{"compound": "an O vacancy in amorphous In-Ga-Zn oxide (In:Ga:Zn = 4:1:1)", "system": "174-atom sample no. 4", "method": "HISS + transition-state theory with r2SCAN prefactors", "remark": "a learned potential made the glass; not checked against measurements; corrected for the glass's own relaxation", "log₁₀(D / cm² s⁻¹) in charge state +2 at 100 °C": -26.1}
{"compound": "a-Sn-Zn-O (Sn:Zn = 1:1) containing an H_i defect", "system": "average of all samples", "method": "HISS + transition-state theory with r2SCAN prefactors", "remark": "a learned potential made the glass; the activation energy is too high, to judge by measurements on In-Ga-Zn oxides", "log₁₀(D / cm² s⁻¹) in charge state +1 at 100 °C": -18.7, "log₁₀(D / cm² s⁻¹) in charge state +1 at 200 °C": -15.0, "log₁₀(D / cm² s⁻¹) in charge state +1 at 300 °C": -12.6, "log₁₀(D / cm² s⁻¹) in charge state +1 at 400 °C": -11.0}
{"compound": "oxygen vacancy in amorphous In–Ga–Zn–O (In:Ga:Zn = 2:1:2)", "system": "sample #1, 161 atoms", "method": "DD-PBE0 + transition-state theory with r2SCAN prefactors", "remark": "a learned potential made the glass; not checked against measurements; corrected for the glass's own relaxation", "log₁₀(D / cm² s⁻¹) in charge state +2 at 100 °C": -21.2, "log₁₀(D / cm² s⁻¹) in charge state +2 at 200 °C": -16.6, "log₁₀(D / cm² s⁻¹) in charge state +2 at 300 °C": -13.7}
{"compound": "a-Ga-Zn-O (Ga:Zn = 1:5) containing an H_i defect", "system": "sample #5, 150 atoms", "method": "r2SCAN + transition-state theory", "remark": "a learned potential made the glass; the activation energy is too high, to judge by measurements", "log₁₀(D / cm² s⁻¹) in charge state +1 at 100 °C": -16.6}
{"compound": "interstitial H in amorphous In-Ga-Zn oxide (In:Ga:Zn = 10:1:1)", "system": "mean over samples", "method": "DD-PBE0 + transition-state theory with r2SCAN prefactors", "remark": "a learned potential made the glass; the activation energy is too high, to judge by measurements", "log₁₀(D / cm² s⁻¹) in charge state +1 at 100 °C": -19.4, "log₁₀(D / cm² s⁻¹) in charge state +1 at 200 °C": -15.6, "log₁₀(D / cm² s⁻¹) in charge state +1 at 300 °C": -13.1}
{"compound": "interstitial H in amorphous In-Sn-Zn oxide (In:Sn:Zn = 3:1:2)", "system": "145-atom sample no. 6", "method": "DD-PBE0 + transition-state theory with r2SCAN prefactors", "remark": "a learned potential made the glass; the activation energy is too high, to judge by measurements on In-Ga-Zn oxides", "log₁₀(D / cm² s⁻¹) in charge state +1 at 100 °C": -16.5, "log₁₀(D / cm² s⁻¹) in charge state +1 at 200 °C": -13.2, "log₁₀(D / cm² s⁻¹) in charge state +1 at 300 °C": -11.1, "log₁₀(D / cm² s⁻¹) in charge state +1 at 400 °C": -9.7}
{"compound": "oxygen vacancy in amorphous In–Ga–Zn–O (In:Ga:Zn = 3:1:2)", "system": "sample #6, 168 atoms", "method": "DD-PBE0 + transition-state theory with r2SCAN prefactors", "remark": "a learned potential made the glass; not checked against measurements; corrected for the glass's own relaxation; a lower path may be missing", "log₁₀(D / cm² s⁻¹) in charge state +2 at 100 °C": -21.1, "log₁₀(D / cm² s⁻¹) in charge state +2 at 200 °C": -16.8}
{"compound": "hydrogen interstitial (H_i) in a-In-Si-Zn-O with In:Si:Zn = 3:1:2", "system": "sample #4, 145 atoms", "method": "r2SCAN + transition-state theory", "remark": "a learned potential made the glass; the activation energy is too high, to judge by measurements on In-Ga-Zn oxides", "log₁₀(D / cm² s⁻¹) in charge state +1 at 100 °C": -17.1, "log₁₀(D / cm² s⁻¹) in charge state +1 at 200 °C": -13.8, "log₁₀(D / cm² s⁻¹) in charge state +1 at 300 °C": -11.6, "log₁₀(D / cm² s⁻¹) in charge state +1 at 400 °C": -10.1}
{"compound": "interstitial H in amorphous InGaZnO4 of low density (5.24 g/cm³)", "system": "168-atom sample no. 1", "method": "HSE06 + transition-state theory with r2SCAN prefactors", "remark": "a learned potential made the glass; the activation energy is too high, to judge by measurements", "log10 of the effective defect diffusivity in cm²/s at 100 °C, Fermi level at the conduction band minimum, including trapping at charge -1": -16.5, "log10 of the effective defect diffusivity in cm²/s at 200 °C, Fermi level at the conduction band minimum, including trapping at charge -1": -13.3, "log10 of the effective defect diffusivity in cm²/s at 300 °C, Fermi level at the conduction band minimum, including trapping at charge -1": -11.3, "log10 of the effective defect diffusivity in cm²/s at 400 °C, Fermi level at the conduction band minimum, including trapping at charge -1": -9.9}
{"compound": "oxygen vacancy in amorphous In–Ga–Zn–O (In:Ga:Zn = 3:2:1)", "system": "average of all samples", "method": "DD-PBE0 + transition-state theory with r2SCAN prefactors", "remark": "a learned potential made the glass; not checked against measurements", "log₁₀(D / cm² s⁻¹) in charge state +2 at 100 °C": -20.1}
{"compound": "hydrogen interstitial (H_i) in a-In-W-Zn-O with In:W:Zn = 3:1:2", "system": "sample #6, 155 atoms", "method": "HSE06 + transition-state theory with r2SCAN prefactors", "remark": "a learned potential made the glass; the activation energy is too high, to judge by measurements on In-Ga-Zn oxides", "log₁₀(D / cm² s⁻¹) in charge state +1 at 100 °C": -17.0, "log₁₀(D / cm² s⁻¹) in charge state +1 at 200 °C": -13.7, "log₁₀(D / cm² s⁻¹) in charge state +1 at 300 °C": -11.5, "log₁₀(D / cm² s⁻¹) in charge state +1 at 400 °C": -10.1}
{"compound": "a-In-Ge-O (In:Ge = 5:1) containing an H_i defect", "system": "sample #6, 155 atoms", "method": "HSE06 (relaxed in HSE06) + transition-state theory with r2SCAN prefactors", "remark": "a learned potential made the glass; the activation energy is too high, to judge by measurements on In-Ga-Zn oxides", "log₁₀(D / cm² s⁻¹) in charge state +1 at 100 °C": -15.5, "log₁₀(D / cm² s⁻¹) in charge state +1 at 200 °C": -12.3, "log₁₀(D / cm² s⁻¹) in charge state +1 at 300 °C": -10.5, "log₁₀(D / cm² s⁻¹) in charge state +1 at 400 °C": -9.2}
{"compound": "hydrogen interstitial (H_i) in a-In-Ga-Sn-O with In:Ga:Sn = 4:1:1", "system": "average of all samples", "method": "HSE06 + transition-state theory with r2SCAN prefactors", "remark": "a learned potential made the glass; the activation energy is too high, to judge by measurements on In-Ga-Zn oxides", "log₁₀(D / cm² s⁻¹) in charge state +1 at 100 °C": -19.5, "log₁₀(D / cm² s⁻¹) in charge state +1 at 200 °C": -15.7, "log₁₀(D / cm² s⁻¹) in charge state +1 at 300 °C": -13.2, "log₁₀(D / cm² s⁻¹) in charge state +1 at 400 °C": -11.4}
{"compound": "oxygen vacancy in amorphous In2O3", "system": "sample #2, 180 atoms", "method": "HSE06 + transition-state theory with r2SCAN prefactors", "remark": "a learned potential made the glass; not checked against measurements; corrected for the glass's own relaxation", "log₁₀(D / cm² s⁻¹) in charge state +2 at 100 °C": -18.5, "log₁₀(D / cm² s⁻¹) in charge state +2 at 200 °C": -14.7, "log₁₀(D / cm² s⁻¹) in charge state +2 at 300 °C": -12.2, "log₁₀(D / cm² s⁻¹) in charge state +2 at 400 °C": -10.5}
{"compound": "hydrogen interstitial (H_i) in a-In-Hf-Zn-O with In:Hf:Zn = 3:1:2", "system": "sample #3, 145 atoms", "method": "DD-PBE0 + transition-state theory with r2SCAN prefactors", "remark": "a learned potential made the glass; the activation energy is too high, to judge by measurements on In-Ga-Zn oxides", "log10 of the effective defect diffusivity in cm²/s at 100 °C, Fermi level at the conduction band minimum, including trapping at charge -1": -18.6, "log10 of the effective defect diffusivity in cm²/s at 200 °C, Fermi level at the conduction band minimum, including trapping at charge -1": -15.0, "log10 of the effective defect diffusivity in cm²/s at 300 °C, Fermi level at the conduction band minimum, including trapping at charge -1": -12.7, "log10 of the effective defect diffusivity in cm²/s at 400 °C, Fermi level at the conduction band minimum, including trapping at charge -1": -11.1}
{"compound": "a-In-Si-O (In:Si = 5:1) containing an H_i defect", "system": "sample #3, 155 atoms", "method": "HSE06 (relaxed in HSE06) + transition-state theory with r2SCAN prefactors", "remark": "a learned potential made the glass; the activation energy is too high, to judge by measurements on In-Ga-Zn oxides", "log₁₀(D / cm² s⁻¹) in charge state +1 at 100 °C": -20.8, "log₁₀(D / cm² s⁻¹) in charge state +1 at 200 °C": -16.6, "log₁₀(D / cm² s⁻¹) in charge state +1 at 300 °C": -13.9, "log₁₀(D / cm² s⁻¹) in charge state +1 at 400 °C": -12.0}
{"compound": "hydrogen interstitial in a-Ga2O3", "system": "sample #7, 180 atoms", "method": "r2SCAN + transition-state theory", "remark": "a learned potential made the glass; the activation energy is too high, to judge by measurements", "log10 of the effective defect diffusivity in cm²/s at 100 °C, Fermi level at the conduction band minimum, including trapping at charge -1": -16.6, "log10 of the effective defect diffusivity in cm²/s at 200 °C, Fermi level at the conduction band minimum, including trapping at charge -1": -13.5, "log10 of the effective defect diffusivity in cm²/s at 300 °C, Fermi level at the conduction band minimum, including trapping at charge -1": -11.5}
{"compound": "interstitial H in amorphous In-Ga-Zn oxide (In:Ga:Zn = 1:1:4)", "system": "mean over samples", "method": "HSE06 + transition-state theory with r2SCAN prefactors", "remark": "a learned potential made the glass; the activation energy is too high, to judge by measurements", "log₁₀(D / cm² s⁻¹) in charge state +1 at 100 °C": -16.3, "log₁₀(D / cm² s⁻¹) in charge state +1 at 200 °C": -13.1}
{"compound": "V_O in a-Ga-Zn-O (Ga:Zn = 5:1)", "system": "average of all samples", "method": "HISS + transition-state theory with r2SCAN prefactors", "remark": "a learned potential made the glass; not checked against measurements", "log₁₀(D / cm² s⁻¹) in charge state +2 at 100 °C": -25.5, "log₁₀(D / cm² s⁻¹) in charge state +2 at 200 °C": -20.3, "log₁₀(D / cm² s⁻¹) in charge state +2 at 300 °C": -16.9, "log₁₀(D / cm² s⁻¹) in charge state +2 at 400 °C": -14.5}
{"compound": "a-In-Sn-O (In:Sn = 5:1) containing an H_i defect", "system": "sample #2, 155 atoms", "method": "HSE06 (relaxed in HSE06) + transition-state theory with r2SCAN prefactors", "remark": "a learned potential made the glass; the activation energy is too high, to judge by measurements on In-Ga-Zn oxides", "log₁₀(D / cm² s⁻¹) in charge state +1 at 100 °C": -20.6, "log₁₀(D / cm² s⁻¹) in charge state +1 at 200 °C": -16.6, "log₁₀(D / cm² s⁻¹) in charge state +1 at 300 °C": -14.1, "log₁₀(D / cm² s⁻¹) in charge state +1 at 400 °C": -12.3}
{"compound": "H interstitial in amorphous In-Ga-Sn-Zn-O with atomic ratio In:Ga:Sn:Zn = 2:1:1:2", "system": "sample #6, 145 atoms", "method": "HSE06 (relaxed in HSE06) + transition-state theory with r2SCAN prefactors", "remark": "a learned potential made the glass; the activation energy is too high, to judge by measurements on In-Ga-Zn oxides", "log₁₀(D / cm² s⁻¹) in charge state +1 at 100 °C": -22.3, "log₁₀(D / cm² s⁻¹) in charge state +1 at 200 °C": -17.5, "log₁₀(D / cm² s⁻¹) in charge state +1 at 300 °C": -14.5, "log₁₀(D / cm² s⁻¹) in charge state +1 at 400 °C": -12.3}
{"compound": "hydrogen interstitial (H_i) in a-In-Sn-Zn-O with In:Sn:Zn = 4:1:1", "system": "sample #1, 150 atoms", "method": "HSE06 + transition-state theory with r2SCAN prefactors", "remark": "a learned potential made the glass; the activation energy is too high, to judge by measurements on In-Ga-Zn oxides", "log₁₀(D / cm² s⁻¹) in charge state +1 at 100 °C": -16.1, "log₁₀(D / cm² s⁻¹) in charge state +1 at 200 °C": -12.9, "log₁₀(D / cm² s⁻¹) in charge state +1 at 300 °C": -10.9, "log₁₀(D / cm² s⁻¹) in charge state +1 at 400 °C": -9.5}
{"compound": "hydrogen interstitial (H_i) in a-In-Ga-Zn-O with In:Ga:Zn = 2:3:1", "system": "sample #5, 174 atoms", "method": "HSE06 (relaxed in HSE06) + transition-state theory with r2SCAN prefactors", "remark": "a learned potential made the glass; the activation energy is too high, to judge by measurements", "log₁₀(D / cm² s⁻¹) in charge state +1 at 100 °C": -22.0}
{"compound": "interstitial H in amorphous In-W oxide (In:W = 5:1)", "system": "165-atom sample no. 6", "method": "HISS + transition-state theory with r2SCAN prefactors", "remark": "a learned potential made the glass; the activation energy is too high, to judge by measurements on In-Ga-Zn oxides", "log₁₀(D / cm² s⁻¹) in charge state +1 at 100 °C": -22.8, "log₁₀(D / cm² s⁻¹) in charge state +1 at 200 °C": -18.0, "log₁₀(D / cm² s⁻¹) in charge state +1 at 300 °C": -14.8, "log₁₀(D / cm² s⁻¹) in charge state +1 at 400 °C": -12.6}